First-principles data

At the r2SCAN, intrinsic part, bands filled at 300 K level, Hf2Se (P63/mmc) shows a σ_SH (r2SCAN, spin ∥ spin current) of 49 ħ/e S/cm and a r2SCAN SHC of -70 ħ/e S/cm.